DFT results

| formula | system | theory | mean Li–N distance (defect Li to 3 N neighbours) [Å] | total spin magnetic moment [μB] |
|---|---|---|---|---|
| GaN | interstitial lithium, charge state +1, C_3v symmetry | r2SCAN | 1.947 | 0 |